Computed values

Crystal; Space group; System; Functional; Remark; Result
Ge dangling bond (backed by two O and one Ge) with added F near the interface of GeO2 on Ge(001) (model 2); -; z = 1.2 Å into amorphous GeO2, with z = 0 at interface 1; DFT-HSE06; "one site in one model; shallow levels aren't counted; a lower structure may be missing"; stable charge across the gap of Ge 0.00 e
ZrCd; P4/nmm; r2SCAN-optimized geometry; r2SCAN + spin-orbit coupling + Boltzmann transport with a constant mean free path; the same calculation in r2SCAN missed its lab check; "apparent carrier density from the size of the mean Hall coefficient at 295 K 2.38 ×10²² cm⁻³; Hall mobility at 295 K per nm of mean free path 1.97 cm²/(V s)"
a-SiC:H with 42 at.% H (modeled as Si40C44H60); -; one CO molecule, transition state with closest guest–host pair C···H at 1.87 Å, in one cell's bottleneck centred 1.23 Å from the nearest atom of the glass without the guest; r2SCAN+rVV10; "the glass is a bond-switching model; for the intact gas, which may also react with the glass"; "harmonic wavenumber of the guest with the glass held still (highest mode) 2090 cm-1; harmonic wavenumber of the guest with the glass held still (2nd highest mode) 310 cm-1; harmonic wavenumber of the guest with the glass held still (3rd highest mode) 240 cm-1; harmonic wavenumber of the guest with the glass held still (4th highest mode) 230 cm-1; harmonic wavenumber of the guest with the glass held still (5th highest mode) 160 cm-1"
bare Ru(0001); -; "N atom (in C8H24N4Ta; bonded to 2 C and Ta; N-C 1.44 Å, N-Ta 2.07 Å) of reacted Ta(NMe2)5 (split into C8H24N4Ta (on Ru) and C2H6N (on Ru)), coverage 0.99 per nm²"; RPBE ΔSCF on r2SCAN+rVV10 geometries; "not checked against measurements; other products may be lower; the hole is probably overscreened in this small cell; a charge-transfer final state, so the main line may lie higher"; core-level N 1s binding-energy shift (relative to N bonded to 2 C and Ta in gaseous Ta(NMe2)5, the mean over its unlike such atoms, after adding the adsorbate-free surface's work function) 0.04 eV
gallium antimonide; -; Al_{Ga} defect, electrically neutral; r2SCAN + T-matrix; not checked against measurements; resonant phonon-scattering frequency 2.6 THz
InGaZnO4 in the amorphous state; -; O atom (bonded to 1 In and 2 Ga at 1.88 to 2.21 Å), undefected host, quenched structure no. 2; DFT-r2SCAN; "such values missed their lab check; a learned potential made the glass"; "quadrupole coupling C_Q of ¹⁷O 3.22 MHz; field-gradient asymmetry η 0.55"
aqueous oxidation of the Si-Si bond of Si(OH)3-SiH2BH3⁻ (a cluster model of boron-doped silicon) by peracetic acid; -; one-step oxidation, [etchant] = 1 M, 3 extra explicit H2O; ωB97M-V/SMD//B3LYP-D4; "this method missed its lab check; the change with temperature is unreliable"; "Gibbs energy barrier at 80 °C (largest rise from the reactants or any minimum reached first) 108.2 kJ/mol; log10 of the Eyring rate per bond in s⁻¹ (80 °C, 1 mol/L of etchant) -3.1"
Hf2Si2O5N2 in the amorphous state; -; reaction Si-O + H2O → Si-OH + H-O of one molecule with one Si-O bond, for the bond with the lowest-energy transition state found; r2SCAN on r2SCAN+rVV10 geometries; "barely checked against measurements; a learned potential made the glass; probably about 0.2 eV too low, to judge by coupled cluster on molecules; the search is unsure in glasses with a metal; the attacked bond doesn't fully break; includes the molecule's move from another atom, where it may react more easily"; activation barrier (from the molecule's lowest state beside the bond) 0.70 eV
polar orthorhombic (Pca21) ZrO2 with In on 12.5% of the cation sites and compensating vacancies on 3.12% of the O sites; -; stress-free, one quasi-random Zr28In4O62 cell, lowest unconstrained path found for polarization reversal in 32 formula units; DFT-r2SCAN; not checked against measurements; switching barrier 26.5 meV per formula unit
reaction MoO2(acac)* → MoO(acac)* + O* on Mo(111); -; acac: acetylacetonate; rev-vdW-DF2; this method missed its lab check; activation barrier from the adsorbed reactant 0.73 eV
Ag(111)/wz-AlN(0001)/Ag(111) heterostructure under short-circuit conditions; -; 8 cation layers, fcc silver pseudomorphic to the film, single ferroelectric domain, abrupt junctions; PBEsol with a finer k-mesh on r2SCAN+rVV10 geometries; "the same calculation in r2SCAN+rVV10 missed its lab check; the electrode is strained by up to 5.3%; an electrode reconstructed; includes any change in the interface's bonding"; change in the electron barrier on polarization switching (pointing away from the electrode minus toward it) 1.16 eV
the reaction CH3CHC* → CH2CHC* + H* on Si-terminated hexagonal MoSi2(10-11); -; -; rev-vdW-DF2; "this method missed its lab check; the surface itself rearranges"; activation barrier from the adsorbed reactant 1.49 eV
gas-phase reaction Mo(C4H6)(CO)4 → Mo(C4H6)(CO)3 + CO; -; C4H6: butadiene; ωB97M-V//PBE0-D3(BJ); this method missed its lab check; "bond dissociation enthalpy at 298 K 125.1 kJ/mol; Gibbs energy of reaction at 298 K and 1 bar 79 kJ/mol; Gibbs energy of reaction at 500 K and 1 bar 46 kJ/mol; Gibbs energy of reaction at 700 K and 1 bar 14 kJ/mol"
reaction SiHOCH(CH2N(CH3)2)(CH3)* → SiOCH(CH2N(CH3)2)(CH3)* + H* on Ni/Si-terminated NiSi(010) (axes b < a < c); -; -; r2SCAN+rVV10//rev-vdW-DF2; "the same calculation in rev-vdW-DF2 missed its lab check; the surface itself rearranges; the barrier may be too low, as DFT didn't follow the whole path"; activation barrier from the adsorbed reactant 0.71 eV
hydroxylated hexagonal La2O3(0001) with a surface OH concentration of 10.0 × 10¹⁴ cm⁻²; -; reaction O-H* + HfCl4 → O-HfCl3* + HCl (first ligand exchange), slab model with a 1.20 nm² lateral cell; r2SCAN+rVV10; "other bonds change too; the saddle may be that of another motion"; "zero-point correction to the activation barrier (from the adsorbed state) -0.01 eV; zero-point correction to the transition-state energy (relative to the separated reactants) 0.06 eV"
gas-phase dissociation AlF3(NCMe) → AlF2(NCMe) + F; -; NCMe: acetonitrile; B2GP-PLYP-D3(BJ)//ωB97X-D3(BJ); not checked against measurements; bond dissociation energy at 0 K 7.13 eV